Simulation summary

Within DFT (r2SCAN), MgGa2SiP4 (I-42m) is found to have a calculated energy band gap of 1.80 eV.
Within DFT (r2SCAN), Y2TeO6 (#19) is found to have a magnetization M of 0.00 Bohr magnetons per atom.
Within DFT (r2SCAN), Ta3Sb5O16 (#1) is found to have a density ρ of 7.23 g/cm3, a decomposition energy ΔE_d (compound minus competing phases) of 0 meV per atom and a cohesive energy of 5.58 eV per atom.
ThSiS4 (#141) was studied in hybrid DFT (HSE06), where its calculated energy band gap equals 2.58 eV.
Within DFT (r2SCAN), KAgV2O6 (#15) is found to have a magnetization M of 0.00 Bohr magnetons per atom.
Ti5Al3Bi (I4/mmm) was studied in DFT (r2SCAN), where its ΔE_f equals -0.36 eV per atom.
Within DFT (r2SCAN), K2BiNbO6 (#26) is found to have a bulk elastic modulus of 110 GPa.
Within DFT (r2SCAN), Ti6InGa (Fm-3m) is found to have a ΔE_f of -0.24 eV per atom.
Within DFT (r2SCAN), magnesium pyrosulfate (#1) is found to have an average volume per atom of 12.7 Å³ per atom.
BaCu2O4 (#69) was studied in r²SCAN+U, where its bulk elastic modulus equals 68 GPa.
TiSiTe4 (#36) was studied in hybrid DFT (HSE06), where its calculated minimum vertical gap between the valence and conduction bands equals 0.97 eV and its calculated band-gap energy (incl. SOC) equals 0.78 eV.
Within DFT (r2SCAN), Bi4TiSi2O12 (#122) is found to have a magnetization M of 0.00 Bohr magnetons per atom.